Calculated properties

BEEF-vdW on rescaled rev-vdW-DF2 geometries gives Pt in place of one Co atom 0.9 Å below the Co/Si-terminated CoSi(100) surface (remark: the same calculation in rev-vdW-DF2 missed its lab check on pure metals; the clean slab may be magnetic) a formation energy of substitutional Pt on the Co site, referenced to solid Pt and ferromagnetic solid Co of -0.06 eV. r²SCAN-D4//ωB97X-D3(BJ) gives the gas-phase dissociation WF(NH2) → WF + NH2 (remark: not checked against measurements; a ground state's spin is unsure) a 0 K bond dissociation energy of 4.01 eV.